First-principles data

Within MACE-MPA-0 (machine-learned potential), Bi2SrO6 (No. 162) (under uniaxial strain of +3% in the [0001] direction, other dimensions fixed) is found to have a wavenumber of the lowest-lying optical phonon at the Brillouin zone centre (negative if imaginary) of 76.98 1/cm. Within PET-MAD-S 1.6 (machine-learned potential), GaIn2PSb2 (No. 156) is found to have a wavenumber of the lowest-lying optical phonon at the Brillouin zone centre (negative if imaginary) of 38.91 1/cm. Within PET-OMat-S+D3(BJ) (machine-learned potential), SnTi3N4Cl4 (Cmm2) is found to have a wavenumber of the lowest-lying optical phonon at the Brillouin zone centre (negative if imaginary) of 84.41 1/cm. Within DFT-PBE, Al3GaS6 (R3) (+2.25% uniaxial strain along [0001]) is found to have a wavenumber of the lowest-lying optical phonon at the Brillouin zone centre (negative if imaginary) of 102.1 1/cm, an average high-frequency dielectric constant of 8.077 and a static refractive index n(0) averaged over directions of 2.842. Within rev-vdW-DF2, TiSiC2 (R3m) is found to have a wavenumber of the lowest-lying optical phonon at the Brillouin zone centre (negative if imaginary) of 169.8 1/cm. LiCaGaAs2 (P3m1) (-3.6% biaxial strain in the (0001) plane) was studied in SevenNet-l3i5+D3(BJ) (machine-learned potential), where its wavenumber of the lowest-lying optical phonon at the Brillouin zone centre (negative if imaginary) equals 81.21 1/cm. Within SevenNet-0 (machine-learned potential), MoWTaN3 (No. 146) is found to have a wavenumber of the lowest-lying optical phonon at the Brillouin zone centre (negative if imaginary) of 96.32 1/cm. Within CHGNet 0.3.0 (machine-learned potential), a sheet of WSSe (-0.75% biaxial strain in its plane) is found to have a wavenumber of the lowest-lying optical phonon at the Brillouin zone centre (negative if imaginary) of 156.6 1/cm. TiSiO4 (No. 216) was studied in DFT-PBEsol, where its wavenumber of the lowest-lying optical phonon at the Brillouin zone centre (negative if imaginary) equals 18.76 1/cm, its average high-frequency dielectric constant equals 2.597, its static refractive index n(0) averaged over directions equals 1.612 and its double refraction (n_e − n_o) equals 0.000. hcp Y (No. 194) was studied in PET-OMat-S (machine-learned potential), where its wavenumber of the lowest-lying optical phonon at the Brillouin zone centre (negative if imaginary) equals 77.25 1/cm. AlGaIn2S6 (No. 146) was studied in SevenNet-l3i5 (machine-learned potential), where its wavenumber of the lowest-lying optical phonon at the Brillouin zone centre (negative if imaginary) equals 45.40 1/cm. TlAuTe2 (No. 119) (ε_biax = -2.25% in the (001) plane, all other strains zero) was studied in DFT-PBEsol, where its wavenumber of the lowest-lying optical phonon at the Brillouin zone centre (negative if imaginary) equals 44.29 1/cm.